Relaxed structures from a DFT study of interstitial O near the interface of SiO2 on Si(001) under 1.5% biaxial tension

They can include metastable forms and reference structures, such as a clean host or a free molecule. Learned potentials proposed many of the starting structures, and made any amorphous part.

A periodic cell (H6O70Si133, charge -2), relaxed in HSE06:
209
Lattice="11.0519 0 0 0 11.0519 0 0.5807 0.1501 29.684" pbc="T T T"
O 2.861 8.31 0.178
O 8.446 2.743 0.285
Si 1.7 7.21 0.627
Si 3.985 9.443 0.648
Si 1.317 1.282 0.722
Si 4.461 4.189 0.661
Si 9.308 9.252 0.739
Si 7.354 1.601 0.785
Si 7.598 7.506 0.789
Si 9.562 3.817 0.874
Si 2.88 5.511 1.867
Si 5.676 8.333 1.935
Si 2.862 0.013 1.978
Si 8.45 5.601 1.978
Si 0.101 8.329 1.965
Si 5.757 2.817 2.053
Si 8.427 11.012 2.075
Si 0.058 2.644 2.166
Si 4.292 1.4 3.308
Si 1.518 4.143 3.302
Si 4.305 6.876 3.258
Si 1.477 9.7 3.343
Si 7.082 4.228 3.387
Si 9.869 6.89 3.359
Si 6.958 9.713 3.383
Si 9.783 1.281 3.493
Si 2.906 8.278 4.611
Si 5.627 0.042 4.725
Si 2.907 2.776 4.66
Si 8.425 2.777 4.717
Si 0.176 5.514 4.701
Si 5.649 5.552 4.7
Si 8.413 8.291 4.655
Si 0.146 11.009 4.785
Si 1.531 1.393 6.041
Si 9.833 4.136 6.042
Si 4.278 4.155 6.031
Si 1.553 6.914 6.016
Si 7.044 6.927 6.035
Si 4.251 9.666 6.014
Si 7.028 1.413 6.056
Si 9.782 9.637 6.065
Si 0.15 2.762 7.393
Si 5.657 2.787 7.388
Si 2.912 5.541 7.383
Si 8.432 5.522 7.36
Si 5.652 8.31 7.371
Si 11.195 8.264 7.37
Si 2.89 11.047 7.374
Si 8.417 11.063 7.386
Si 4.272 1.393 8.7
Si 9.809 1.385 8.74
Si 1.534 4.148 8.72
Si 7.056 4.157 8.73
Si 4.291 6.923 8.741
Si 9.822 6.882 8.707
Si 1.505 9.664 8.719
Si 7.023 9.691 8.727
Si 8.423 8.27 10.015
Si 2.924 2.776 10.059
Si 8.427 2.773 10.089
Si 5.684 5.538 10.076
Si 11.198 5.506 10.058
Si 2.889 8.302 10.083
Si 11.195 11.047 10.07
Si 5.634 11.09 10.054
Si 1.553 1.388 11.39
Si 6.993 1.414 11.418
Si 4.313 4.149 11.423
Si 9.832 4.148 11.436
Si 1.527 6.865 11.412
Si 7.072 6.916 11.416
Si 9.781 9.641 11.359
Si 4.26 9.728 11.413
Si 11.226 2.733 12.729
Si 11.154 8.248 12.688
Si 5.651 8.322 12.689
Si 8.354 11.006 12.659
Si 5.684 2.826 12.841
Si 2.955 5.52 12.775
Si 8.442 5.526 12.789
Si 2.895 11.096 12.807
Si 9.718 1.348 13.92
Si 1.521 9.561 13.993
Si 1.571 4.102 14.101
Si 9.807 6.923 14.138
Si 4.288 7.03 14.075
Si 6.983 9.678 14.079
Si 4.312 1.431 14.202
Si 7.135 4.163 14.224
Si 11.036 10.891 15.157
Si 8.691 2.8 15.45
Si 11.244 5.506 15.365
Si 5.826 5.814 15.43
Si 2.712 8.144 15.438
Si 8.366 8.313 15.448
Si 5.694 11.069 15.516
Si 3.124 2.992 15.582
O 1.008 0.875 15.894
Si 7.462 1.209 16.65
Si 4.044 9.69 16.575
Si 4.278 4.699 16.684
Si 9.535 9.896 16.678
O 2.499 2.426 17.023
Si 10.683 3.901 17.006
Si 6.982 7.214 17.018
Si 0.923 1.974 17.071
Si 1.523 5.987 17.226
O 8.496 11.071 17.191
O 3.149 5.713 17.312
H 3.212 10.634 17.38
O 5.126 4.016 17.905
O 6.915 2.038 17.976
H 9.614 3.84 18.011
O 0.853 4.686 17.964
O 10.144 9.119 18.003
O 1.058 7.29 18.117
Si 5.436 8.652 18.105
O 0.481 1.131 18.403
Si 6.435 3.432 18.624
O 7.624 4.543 18.706
O 9.627 6.592 18.746
Si 10.727 7.799 18.754
Si 8.067 6.11 18.886
O 6.052 9.932 18.976
O 4.885 7.636 19.306
Si 11.166 1.187 19.955
O 5.955 3.113 20.133
O 9.558 1.127 20.269
O 11.09 8.271 20.272
O 7.812 6.38 20.501
Si 5.789 10.511 20.456
O 4.829 0.755 20.571
O 0.737 2.544 20.553
O 0.73 10.889 20.633
O 3.36 2.901 20.777
Si 4.687 7.785 20.897
Si 4.844 2.321 20.974
O 7.219 10.969 21.048
O 1.752 4.968 21.14
Si 11.081 9.561 21.231
Si 1.898 3.341 21.323
O 3.163 7.342 21.254
O 5.055 9.321 21.306
Si 8.749 0.247 21.369
O 9.53 9.899 21.568
O 5.641 6.818 21.781
Si 7.119 6.194 21.942
Si 2.441 6.124 22.033
O 7.05 4.64 22.442
O 5.333 2.544 22.514
O 0.795 9.222 22.613
O 8.788 1.059 22.764
O 1.681 2.901 22.866
O 3.585 5.334 22.866
O 1.402 6.726 23.118
O 7.871 7.021 23.132
Si 6.288 3.536 23.357
H 2.123 3.391 23.561
Si 0.707 8.054 23.711
O 10.23 7.714 24.037
Si 8.206 1.264 24.237
O 7.29 2.601 24.23
O 5.386 4.356 24.43
Si 4.018 5.196 24.394
Si 8.749 7.3 24.455
O 7.365 10.978 24.683
O 2.797 4.355 25.07
O 4.211 6.654 25.052
O 1.41 8.54 25.076
O 9.479 1.526 25.214
O 8.843 5.916 25.315
O 8.152 8.525 25.366
H 2.864 10.588 25.436
O 5.632 8.911 25.464
Si 7.056 9.697 25.643
O 0.819 2.753 25.883
Si 4.715 7.741 26.138
Si 2.23 9.458 26.123
Si 10.371 2.273 26.33
Si 2.096 3.64 26.335
O 9.577 3.654 26.707
Si 9.146 5.228 26.746
O 3.407 8.494 26.748
O 3.228 2.707 27.015
O 5.46 4.172 27.145
O 7.029 10.348 27.14
O 5.572 6.872 27.228
O 1.213 10.068 27.241
O 1.662 4.814 27.342
O 10.369 6.066 27.44
O 10.603 1.149 27.493
O 5.438 1.46 27.487
O 7.772 5.361 27.59
Si 4.673 2.868 27.721
Si 6.179 5.477 27.813
Si 6.25 0.241 28.206
Si 11.277 10.902 28.225
Si 0.613 5.577 28.296
O 10.165 9.887 28.846
O 1.436 6.778 29.005
H 7.894 7.405 29.04
O 5.214 10.344 29.017
O 7.328 0.958 29.168
O 4.479 3.199 29.294
O 11.098 4.504 29.348
H 2.473 2.354 29.425
O 5.886 5.411 29.41
O 1.03 0.35 29.527

A periodic cell (H6O70Si133, charge +1, net moment 1 μB), relaxed in HSE06:
209
Lattice="11.0519 0 0 0 11.0519 0 0.5807 0.1501 29.684" pbc="T T T"
O 2.859 8.313 0.181
O 8.451 2.746 0.285
Si 4.455 4.189 0.637
Si 1.698 7.213 0.602
Si 3.987 9.443 0.627
Si 1.315 1.267 0.688
Si 9.301 9.249 0.712
Si 7.357 1.604 0.76
Si 7.591 7.501 0.762
Si 9.572 3.817 0.856
Si 2.877 5.513 1.859
Si 5.676 8.329 1.922
Si 2.865 0.017 1.964
Si 5.755 2.822 2.04
Si 8.445 5.604 1.963
Si 0.095 8.336 1.953
Si 0.068 2.635 2.149
Si 8.429 11.011 2.064
Si 4.297 6.881 3.238
Si 4.29 1.405 3.282
Si 1.511 4.146 3.279
Si 9.862 6.898 3.336
Si 1.473 9.71 3.32
Si 7.075 4.236 3.364
Si 6.952 9.717 3.36
Si 9.778 1.29 3.471
Si 2.902 2.78 4.641
Si 2.9 8.285 4.603
Si 8.408 8.298 4.641
Si 5.62 0.049 4.707
Si 8.419 2.788 4.707
Si 0.169 5.519 4.681
Si 5.644 5.563 4.693
Si 0.144 11.018 4.778
Si 1.525 1.411 6.024
Si 7.016 1.424 6.03
Si 4.265 4.161 6.003
Si 9.823 4.156 6.021
Si 1.539 6.92 5.993
Si 7.037 6.942 6.018
Si 4.244 9.68 5.993
Si 9.77 9.65 6.042
Si 5.646 2.799 7.369
Si 11.192 2.786 7.382
Si 2.897 5.542 7.365
Si 8.429 5.542 7.353
Si 5.644 8.327 7.36
Si 11.184 8.275 7.354
Si 2.886 11.059 7.365
Si 8.402 11.078 7.368
Si 4.263 1.411 8.684
Si 9.794 1.406 8.704
Si 1.506 4.179 8.719
Si 7.041 4.174 8.697
Si 4.277 6.927 8.698
Si 9.807 6.913 8.704
Si 1.491 9.676 8.691
Si 7.011 9.715 8.713
Si 2.899 2.788 10.039
Si 5.677 5.56 10.045
Si 2.873 8.291 10.043
Si 8.412 8.306 10.019
Si 11.169 11.06 10.037
Si 5.627 0.06 10.056
Si 8.414 2.794 10.056
Si 11.182 5.556 10.085
Si 1.519 1.389 11.352
Si 7.008 1.443 11.404
Si 4.287 4.18 11.366
Si 9.78 4.186 11.409
Si 1.514 6.932 11.445
Si 7.049 6.948 11.393
Si 4.237 9.701 11.352
Si 9.771 9.683 11.363
Si 11.195 2.769 12.669
Si 11.142 8.338 12.749
Si 5.646 8.359 12.678
Si 2.86 11.044 12.726
Si 8.36 11.039 12.688
Si 5.642 2.85 12.768
Si 2.954 5.537 12.757
Si 8.413 5.582 12.786
Si 9.758 1.387 13.926
Si 4.309 1.334 14.008
Si 1.551 4.103 14.021
Si 4.317 7.025 14.065
Si 9.8 6.973 14.145
Si 1.431 9.722 14.114
Si 6.987 9.684 14.094
Si 6.975 4.287 14.159
Si 8.422 2.783 15.244
Si 2.938 2.651 15.344
Si 11.29 5.543 15.325
Si 2.853 8.332 15.382
Si 10.975 11.057 15.391
Si 5.804 5.913 15.546
Si 8.355 8.338 15.495
Si 5.651 11.092 15.469
O 4.008 3.538 16.153
O 2.249 1.776 16.533
Si 10.011 3.978 16.459
Si 7.32 1.279 16.681
Si 1.776 6.701 16.72
Si 4.128 9.757 16.712
Si 9.415 9.965 16.738
Si 0.728 1.462 16.986
Si 4.335 4.889 16.957
O 11.018 2.877 17.115
Si 7.052 7.228 17.104
O 8.381 0.121 17.213
O 2.96 5.708 17.299
H 9.368 4.688 17.549
H 3.228 10.637 17.502
O 6.763 2.255 17.869
O 0.965 7.395 17.945
O 10.028 9.183 18.048
Si 5.507 8.646 18.201
O 5.149 4.425 18.277
O 0.599 0.79 18.445
Si 6.428 3.559 18.777
Si 10.716 7.89 18.767
O 7.707 4.553 18.9
O 9.674 6.644 18.851
Si 8.126 6.136 19.022
O 6.094 9.936 19.038
O 4.872 7.632 19.331
Si 11.26 1.102 19.985
O 6.02 3.009 20.216
O 11.23 8.35 20.226
O 9.645 1.056 20.27
O 0.824 2.536 20.376
O 7.846 6.463 20.596
Si 5.848 10.472 20.554
O 4.872 0.697 20.673
O 3.409 2.856 20.779
O 0.845 10.912 20.811
Si 4.684 7.743 20.946
Si 4.873 2.265 21.064
O 1.796 4.934 21.074
O 7.299 10.915 21.081
Si 1.928 3.308 21.27
O 3.156 7.314 21.273
Si 11.182 9.55 21.312
Si 8.831 0.208 21.406
O 5.112 9.26 21.358
O 9.618 9.862 21.608
O 5.62 6.737 21.785
Si 2.449 6.067 22.036
Si 7.114 6.182 22.017
O 7.079 4.612 22.452
O 5.336 2.525 22.592
O 0.87 9.127 22.671
O 8.846 1.054 22.773
O 1.617 2.854 22.785
O 3.595 5.271 22.853
O 1.389 6.622 23.12
O 7.802 7.025 23.215
Si 6.321 3.525 23.402
H 2.053 3.295 23.517
Si 0.71 7.945 23.751
O 10.214 7.644 24.003
Si 8.245 1.244 24.248
O 7.332 2.585 24.248
Si 4.031 5.175 24.392
O 5.422 4.371 24.451
Si 8.744 7.278 24.501
O 7.4 10.954 24.669
O 4.209 6.65 25.021
O 2.816 4.326 25.062
O 1.381 8.393 25.144
O 9.508 1.497 25.232
O 8.834 5.885 25.341
H 2.782 10.505 25.338
O 8.197 8.519 25.414
O 5.665 8.889 25.438
Si 7.08 9.683 25.64
O 0.827 2.747 25.869
Si 4.733 7.729 26.109
Si 2.215 9.393 26.109
Si 10.391 2.259 26.338
Si 2.103 3.629 26.326
O 9.591 3.63 26.735
O 3.438 8.491 26.736
Si 9.145 5.199 26.767
O 3.218 2.692 27.027
O 7.033 10.346 27.132
O 5.453 4.161 27.151
O 5.586 6.856 27.201
O 1.229 10.032 27.244
O 1.667 4.811 27.329
O 10.64 1.144 27.509
O 5.438 1.456 27.487
O 10.36 6.053 27.458
O 7.775 5.328 27.621
Si 4.665 2.858 27.717
Si 6.179 5.467 27.801
Si 6.254 0.238 28.187
Si 11.294 10.878 28.212
Si 0.622 5.574 28.28
O 10.163 9.875 28.832
O 1.441 6.781 28.993
H 7.879 7.4 29.017
O 5.223 10.343 29.014
O 7.331 0.953 29.163
O 4.471 3.186 29.298
H 2.454 2.338 29.382
O 11.128 4.51 29.361
O 5.868 5.421 29.404
O 1.034 0.301 29.541

A periodic cell (H6O69Si133), relaxed in r2SCAN:
208
Lattice="11.0519 0 0 0 11.0519 0 0.5807 0.1501 29.684" pbc="T T T"
O 2.851 8.315 0.158
O 8.444 2.744 0.25
Si 4.453 4.183 0.645
Si 1.691 7.215 0.606
Si 3.976 9.446 0.626
Si 1.311 1.274 0.7
Si 7.581 7.502 0.748
Si 9.29 9.247 0.713
Si 7.352 1.605 0.76
Si 9.566 3.815 0.838
Si 2.866 5.508 1.844
Si 8.445 5.601 1.94
Si 0.09 8.334 1.944
Si 5.667 8.331 1.908
Si 2.865 0.02 1.96
Si 5.757 2.82 2.036
Si 0.049 2.64 2.143
Si 8.42 11.013 2.054
Si 4.294 6.874 3.236
Si 4.29 1.402 3.288
Si 1.506 4.14 3.279
Si 9.858 6.889 3.334
Si 1.469 9.707 3.324
Si 7.081 4.232 3.366
Si 6.948 9.711 3.36
Si 9.774 1.282 3.476
Si 2.897 2.774 4.636
Si 2.895 8.277 4.595
Si 8.402 8.29 4.634
Si 5.618 0.038 4.707
Si 8.418 2.78 4.704
Si 0.163 5.51 4.68
Si 5.641 5.553 4.682
Si 0.138 11.014 4.772
Si 1.523 1.4 6.03
Si 7.017 1.411 6.038
Si 4.266 4.149 6.006
Si 9.824 4.139 6.034
Si 1.539 6.909 5.999
Si 7.036 6.929 6.021
Si 9.771 9.636 6.045
Si 4.242 9.665 6.001
Si 5.642 2.785 7.368
Si 11.193 2.766 7.391
Si 2.898 5.526 7.364
Si 8.425 5.528 7.353
Si 5.644 8.31 7.362
Si 11.178 8.262 7.353
Si 2.881 11.049 7.362
Si 8.403 11.06 7.369
Si 4.262 1.393 8.691
Si 9.794 1.379 8.724
Si 1.515 4.158 8.732
Si 7.042 4.154 8.706
Si 4.281 6.904 8.711
Si 9.809 6.893 8.712
Si 1.491 9.66 8.697
Si 7.016 9.694 8.724
Si 2.873 8.275 10.038
Si 8.414 8.28 10.03
Si 2.906 2.767 10.055
Si 8.41 2.773 10.064
Si 5.679 5.535 10.061
Si 11.182 5.532 10.085
Si 11.169 11.028 10.057
Si 5.626 11.095 10.054
Si 1.522 1.365 11.371
Si 6.997 1.424 11.417
Si 4.299 4.151 11.401
Si 9.789 4.157 11.421
Si 1.517 6.913 11.443
Si 7.061 6.913 11.416
Si 9.774 9.64 11.396
Si 4.245 9.676 11.354
Si 11.196 2.746 12.689
Si 5.653 8.334 12.681
Si 2.866 11.011 12.728
Si 8.351 11.02 12.685
Si 5.651 2.82 12.82
Si 2.949 5.529 12.756
Si 8.427 5.542 12.813
Si 11.142 8.273 12.786
Si 9.742 1.36 13.935
Si 4.285 1.3 14.046
Si 1.549 4.107 14.034
Si 4.324 7.001 14.068
Si 1.445 9.68 14.112
Si 6.995 9.659 14.098
Si 7.019 4.25 14.224
Si 9.819 6.887 14.217
Si 8.473 2.752 15.349
Si 2.935 2.679 15.351
Si 2.85 8.287 15.393
Si 11.005 11.04 15.366
Si 11.27 5.418 15.461
Si 5.825 5.91 15.549
Si 8.385 8.325 15.49
Si 5.65 11.056 15.479
O 4.084 3.511 16.126
O 2.139 1.994 16.607
Si 10.259 3.62 16.609
Si 7.325 1.22 16.707
Si 1.795 6.643 16.745
Si 4.101 9.744 16.718
Si 9.456 9.948 16.73
Si 0.555 1.676 16.832
Si 4.376 4.863 16.953
Si 7.05 7.256 17.092
O 8.39 11.115 17.246
O 2.989 5.656 17.325
H 3.185 10.655 17.465
O 6.753 2.168 17.921
H 9.94 3.958 18.014
O 1.026 7.361 17.994
O 10.082 9.164 18.042
Si 5.516 8.675 18.199
O 11.342 1.104 18.331
O 5.175 4.386 18.281
Si 10.732 7.843 18.747
Si 6.468 3.529 18.757
O 7.767 4.518 18.755
O 9.693 6.582 18.76
Si 8.132 6.111 18.949
O 6.103 9.971 19.043
O 4.909 7.647 19.338
Si 11.158 1.21 19.924
O 6.086 3.056 20.24
O 11.17 8.293 20.238
O 9.57 1.19 20.323
O 0.836 2.571 20.388
O 7.847 6.398 20.538
Si 5.823 10.526 20.546
O 4.844 0.756 20.636
O 0.758 10.917 20.579
O 3.439 2.948 20.742
Si 4.704 7.777 20.947
Si 4.892 2.325 21.046
O 1.778 4.981 21.075
O 7.249 10.999 21.118
Si 11.133 9.585 21.217
Si 1.95 3.353 21.261
O 3.17 7.353 21.258
Si 8.789 0.274 21.425
O 5.095 9.308 21.355
O 9.575 9.915 21.534
O 5.648 6.779 21.792
Si 2.442 6.12 22.024
Si 7.138 6.189 21.987
O 7.089 4.629 22.459
O 5.326 2.558 22.59
O 0.845 9.233 22.59
O 8.847 1.063 22.823
O 1.675 2.874 22.778
O 3.581 5.315 22.847
O 1.383 6.718 23.088
O 7.868 7.048 23.152
Si 6.314 3.552 23.41
H 2.099 3.327 23.514
Si 0.72 8.063 23.699
O 10.232 7.754 24.005
Si 8.216 1.258 24.287
O 7.312 2.609 24.271
O 5.415 4.417 24.445
Si 4.01 5.201 24.389
Si 8.767 7.316 24.472
O 7.352 10.97 24.673
O 2.801 4.321 25.035
O 4.159 6.671 25.035
O 1.431 8.534 25.062
O 9.471 1.494 25.284
O 8.87 5.916 25.302
O 8.167 8.528 25.391
O 5.631 8.899 25.434
H 2.856 10.601 25.426
Si 7.05 9.688 25.642
O 0.81 2.751 25.862
Si 4.701 7.746 26.125
Si 2.232 9.468 26.119
Si 2.09 3.636 26.317
Si 10.376 2.279 26.366
O 9.582 3.663 26.725
Si 9.145 5.236 26.748
O 3.411 8.514 26.755
O 3.209 2.699 27.013
O 5.437 4.173 27.134
O 7.025 10.339 27.136
O 5.559 6.871 27.208
O 1.204 10.07 27.231
O 1.658 4.837 27.298
O 10.355 6.087 27.448
O 5.433 1.459 27.458
O 10.634 1.185 27.551
O 7.758 5.363 27.572
Si 4.659 2.86 27.709
Si 6.165 5.477 27.797
Si 6.24 0.241 28.187
Si 11.279 10.897 28.233
Si 0.615 5.586 28.273
O 10.146 9.884 28.824
O 1.433 6.792 28.982
H 7.869 7.411 28.998
O 5.195 10.349 28.995
O 7.32 0.958 29.151
O 4.475 3.178 29.291
O 11.12 4.492 29.322
H 2.424 2.34 29.371
O 5.875 5.412 29.398
O 1.034 0.29 29.561
